Computed values

MoW2Fe3Ge2 in Pmmm
functional: PBE
remark: doubtful: the cell and its end members may not have kept one structure
ΔE_mix vs. Pmmm Mo3Fe3Ge2 and Pmmm W3Fe3Ge2: 18.62 meV atom⁻¹